First-principles data

tetragonal CaHfNi₂C₂ (space group P4̄m2) was studied in DFT (LDA), where its enthalpy of formation equals -0.32 eV per atom.